compound & space group & system & theory & surface energy [J/m2] \\
\hline
Sc2GaSi & Amm2 & (110) surface & r2SCAN meta-GGA & 1.3 \\
Sr₄Ga₁₀Ge₁₃(111) surface & I-43m & - & r2SCAN meta-GGA & 0.7 \\
Pd₂Ga₂O₇(100) surface & C2/m & - & r2SCAN meta-GGA & 1.1 \\
Ba2GaPSe2 & Pnma & (013) surface & r2SCAN meta-GGA & 0.4 \\
TlPO3 & P212121 & (001) surface & r2SCAN meta-GGA & 0.1 \\
Sr₅Ta₄O₁₅(01-13) surface & P-3m1 & - & r2SCAN+rVV10 & 1.2 \\
Cs₂PtTe₂(110) surface & Immm & - & r2SCAN+rVV10 & 0.3 \\
SiTe₂O₈(010) surface & P2₁ & - & r2SCAN meta-GGA & 0.9 \\